formula	symmetry	experimental value	method	result
orthorhombic K2AgSb	Cmcm, no. 63	-	r2SCAN+rVV10 shifted to the HSE06 gap	long-wavelength refractive index 2.65; electronic contribution to the dielectric constant 7.04; n(589 nm) 3.44; long-wavelength refractive-index anisotropy 0.500; optical birefringence at 589 nm 0.897; threshold energy for direct absorption of 1 per micrometer 2.16 eV
pakhomovskyite (Co3(PO4)2·8H2O)	-	refractive index 1.581 (at 589 nm, least principal value)	r2SCAN+U+rVV10 shifted to the HSE06 gap	long-wavelength refractive index 1.63; electronic contribution to the dielectric constant 2.65; n(589 nm) 1.64; long-wavelength refractive-index anisotropy 0.033; optical birefringence at 589 nm 0.034; νd 66
RaMgPH	P3m1	-	r2SCAN shifted to the HSE06 gap	long-wavelength refractive index 2.55; electronic contribution to the dielectric constant 6.52; n(589 nm) 2.81; long-wavelength refractive-index anisotropy 0.057; optical birefringence at 589 nm 0.077; νd 7.1
Ba2RhNbO6	Fm-3m	-	r2SCAN shifted to the HSE06 gap	long-wavelength refractive index 2.35; electronic contribution to the dielectric constant 5.52; n(589 nm) 2.44; νd 19; threshold energy for direct absorption of 1 per micrometer 3.35 eV; computed offset of the absorption onset above the band gap 0.53 eV
tetragonal AgInSiS4	I-4, no. 82	-	r2SCAN shifted to the HSE06 gap	long-wavelength refractive index 2.31; electronic contribution to the dielectric constant 5.33; n(589 nm) 2.44; long-wavelength refractive-index anisotropy 0.050; optical birefringence at 589 nm 0.050; νd 13
monoclinic BaMo2O2(P2O7)2	P2_1/c, no. 14	-	r2SCAN+U shifted to the HSE06 gap	long-wavelength refractive index 1.82; electronic contribution to the dielectric constant 3.32; n(589 nm) 1.86; long-wavelength refractive-index anisotropy 0.128; optical birefringence at 589 nm 0.145; νd 25
Ca6AsP2I3	C2/m	-	r2SCAN+rVV10 shifted to the HSE06 gap	long-wavelength refractive index 2.37; electronic contribution to the dielectric constant 5.60; n(589 nm) 2.58; long-wavelength refractive-index anisotropy 0.009; optical birefringence at 589 nm 0.054; threshold energy for direct absorption of 1 per micrometer 2.63 eV
LiMgAlF6	P321	-	r2SCAN shifted to the HSE06 gap	long-wavelength refractive index 1.38; electronic contribution to the dielectric constant 1.91; n(589 nm) 1.38; long-wavelength refractive-index anisotropy 0.006; optical birefringence at 589 nm 0.006; νd 150
Ca2NAt	R-3m	-	r2SCAN shifted to the HSE06 gap	long-wavelength refractive index 2.38; electronic contribution to the dielectric constant 5.66; n(589 nm) 2.56; long-wavelength refractive-index anisotropy 0.056; optical birefringence at 589 nm 0.058; threshold energy for direct absorption of 1 per micrometer 2.66 eV
monoclinic Li6H5F	C2/m, no. 12	-	r2SCAN shifted to the HSE06 gap	long-wavelength refractive index 1.76; electronic contribution to the dielectric constant 3.11; n(589 nm) 1.81; long-wavelength refractive-index anisotropy 0.002; optical birefringence at 589 nm 0.003; νd 24
monoclinic SrScBS4	P2_1/m, no. 11	-	r2SCAN shifted to the HSE06 gap	long-wavelength refractive index 2.41; electronic contribution to the dielectric constant 5.83; n(589 nm) 2.55; long-wavelength refractive-index anisotropy 0.084; optical birefringence at 589 nm 0.112; threshold energy for direct absorption of 1 per micrometer 2.84 eV
monoclinic CsK2Mn(PO4)2	C2/m, no. 12	-	r2SCAN+U shifted to the HSE06 gap	long-wavelength refractive index 1.73; electronic contribution to the dielectric constant 3.00; n(589 nm) 1.77; long-wavelength refractive-index anisotropy 0.131; optical birefringence at 589 nm 0.175; νd 19
tetragonal CsInPo2	I4/mcm, no. 140	-	r2SCAN+rVV10 shifted to the HSE06 gap	long-wavelength refractive index 2.80; electronic contribution to the dielectric constant 7.84; n(589 nm) 3.66; long-wavelength refractive-index anisotropy 0.306; optical birefringence at 589 nm 0.434; threshold energy for direct absorption of 1 per micrometer 1.86 eV
SrH2Cl2	C2/m	-	r2SCAN+rVV10 shifted to the HSE06 gap	long-wavelength refractive index 1.56; electronic contribution to the dielectric constant 2.45; n(589 nm) 1.58; long-wavelength refractive-index anisotropy 0.063; optical birefringence at 589 nm 0.066; νd 49
trigonal SrScInBr6	P-31c, no. 163	-	r2SCAN+rVV10 shifted to the HSE06 gap	long-wavelength refractive index 1.94; electronic contribution to the dielectric constant 3.76; n(589 nm) 2.03; long-wavelength refractive-index anisotropy 0.016; optical birefringence at 589 nm 0.014; νd 13
triclinic AgSnF6	P-1, no. 2	-	r2SCAN shifted to the HSE06 gap	long-wavelength refractive index 1.58; electronic contribution to the dielectric constant 2.49; n(589 nm) 1.62; long-wavelength refractive-index anisotropy 0.135; optical birefringence at 589 nm 0.166; νd 14
monoclinic La2MgFeO6	C2/m, no. 12	-	r2SCAN+U shifted to the HSE06 gap	long-wavelength refractive index 2.28; electronic contribution to the dielectric constant 5.21; n(589 nm) 2.46; long-wavelength refractive-index anisotropy 0.311; optical birefringence at 589 nm 0.424; threshold energy for direct absorption of 1 per micrometer 2.33 eV
monoclinic CdAl2I8	C2/m, no. 12	-	r2SCAN+rVV10 shifted to the HSE06 gap	long-wavelength refractive index 2.05; electronic contribution to the dielectric constant 4.19; n(589 nm) 2.13; long-wavelength refractive-index anisotropy 0.071; optical birefringence at 589 nm 0.084; νd 17
orthorhombic Tl5NbS4Cl2	Amm2, no. 38	-	r2SCAN+rVV10 shifted to the HSE06 gap	long-wavelength refractive index 2.46; electronic contribution to the dielectric constant 6.08; n(589 nm) 2.69; long-wavelength refractive-index anisotropy 0.139; optical birefringence at 589 nm 0.204; threshold energy for direct absorption of 1 per micrometer 2.64 eV
monoclinic Ca2RhTaO6	P2_1/c, no. 14	-	r2SCAN shifted to the HSE06 gap	long-wavelength refractive index 2.24; electronic contribution to the dielectric constant 5.01; n(589 nm) 2.32; long-wavelength refractive-index anisotropy 0.031; optical birefringence at 589 nm 0.041; νd 18
orthorhombic Sr2BiMnS5	Cmc2_1, no. 36	-	r2SCAN shifted to the HSE06 gap	long-wavelength refractive index 2.93; electronic contribution to the dielectric constant 8.60; n(589 nm) 2.77; long-wavelength refractive-index anisotropy 0.301; optical birefringence at 589 nm 0.259; threshold energy for direct absorption of 1 per micrometer 0.91 eV
triclinic C9H8BrNO2	P-1, no. 2	-	r2SCAN+rVV10 shifted to the HSE06 gap	long-wavelength refractive index 1.98; electronic contribution to the dielectric constant 3.93; n(589 nm) 2.19; long-wavelength refractive-index anisotropy 0.851; optical birefringence at 589 nm 1.239; threshold energy for direct absorption of 1 per micrometer 2.78 eV
AgS2O6F2	P21/c	-	r2SCAN shifted to the HSE06 gap	long-wavelength refractive index 1.77; electronic contribution to the dielectric constant 3.12; n(589 nm) 1.99; long-wavelength refractive-index anisotropy 0.156; optical birefringence at 589 nm 0.287; threshold energy for direct absorption of 1 per micrometer 2.33 eV
triclinic Cs2Li2SiSe4	P-1, no. 2	-	r2SCAN+rVV10 shifted to the HSE06 gap	long-wavelength refractive index 2.06; electronic contribution to the dielectric constant 4.23; n(589 nm) 2.14; long-wavelength refractive-index anisotropy 0.034; optical birefringence at 589 nm 0.042; νd 17
monoclinic C4H16I4N2O2Pb	P2_1/c, no. 14	-	r2SCAN shifted to the HSE06 gap with spin–orbit coupling	long-wavelength refractive index 2.10; electronic contribution to the dielectric constant 4.43; n(589 nm) 2.41; long-wavelength refractive-index anisotropy 0.078; optical birefringence at 589 nm 0.218; threshold energy for direct absorption of 1 per micrometer 1.67 eV
Ag2PdP2O7	C2/c	-	r2SCAN shifted to the HSE06 gap	long-wavelength refractive index 1.85; electronic contribution to the dielectric constant 3.44; n(589 nm) 1.91; long-wavelength refractive-index anisotropy 0.058; optical birefringence at 589 nm 0.072; νd 19
β-chromium(II) pyrophosphate	-	-	r2SCAN+U shifted to the HSE06 gap	long-wavelength refractive index 1.69; electronic contribution to the dielectric constant 2.85; n(589 nm) 1.70; long-wavelength refractive-index anisotropy 0.049; optical birefringence at 589 nm 0.051; νd 60
Cu4(PO4)3	P-1	-	r2SCAN shifted to the HSE06 gap	long-wavelength refractive index 2.23; electronic contribution to the dielectric constant 4.98; n(589 nm) 2.11; long-wavelength refractive-index anisotropy 0.607; optical birefringence at 589 nm 0.659; threshold energy for direct absorption of 1 per micrometer 1.52 eV
triclinic C15H17N5O2	P-1, no. 2	-	r2SCAN+rVV10 shifted to the HSE06 gap	long-wavelength refractive index 1.72; electronic contribution to the dielectric constant 2.97; n(589 nm) 1.76; long-wavelength refractive-index anisotropy 0.201; optical birefringence at 589 nm 0.223; νd 27
orthorhombic K3PaSe4	Cmmm, no. 65	-	r2SCAN+rVV10 shifted to the HSE06 gap	long-wavelength refractive index 2.18; electronic contribution to the dielectric constant 4.77; n(589 nm) 2.35; long-wavelength refractive-index anisotropy 0.232; optical birefringence at 589 nm 0.306; threshold energy for direct absorption of 1 per micrometer 2.61 eV
monoclinic Li3Dy2HoSe6	C2/m, no. 12	-	r2SCAN shifted to the HSE06 gap	long-wavelength refractive index 2.47; electronic contribution to the dielectric constant 6.10; n(589 nm) 2.64; long-wavelength refractive-index anisotropy 0.109; optical birefringence at 589 nm 0.149; threshold energy for direct absorption of 1 per micrometer 3.52 eV
rhombohedral MgMnIn4S8	R3m, no. 160	-	r2SCAN shifted to the HSE06 gap	long-wavelength refractive index 2.45; electronic contribution to the dielectric constant 6.00; n(589 nm) 2.61; long-wavelength refractive-index anisotropy 0.032; optical birefringence at 589 nm 0.046; threshold energy for direct absorption of 1 per micrometer 2.43 eV